When the (11-20) facet of CuPt-ordered InAlP2 (slab thickness = 4.0 Å) is calculated with HSE06@PBE, the ionization potential is 6.20 eV.
We ran PBE+D3(BJ) on Ga1 In1 Se2 in R3m, rhombohedral and found that its hole mass (harmonic mean over directions) is 0.119 m_e, its shear modulus (Hill average) is 16.96 GPa, its Young's modulus (Hill average) is 42.58 GPa, its elastic constant C11 is 75.91 GPa and its elastic constant C12 is 21.76 GPa.
When Ga1 In1 O6 Sc2 in R3, rhombohedral is calculated with DFT-LDA (remark: doubtful), the hole mass (harmonic mean over directions) is 1.465 m_e.
When the (11-20) facet of Cd1 Mg1 S1 Te1 in R3m, rhombohedral (slab thickness = 6.5 Å) is calculated with hybrid DFT (HSE06), the electron affinity is 3.43 eV.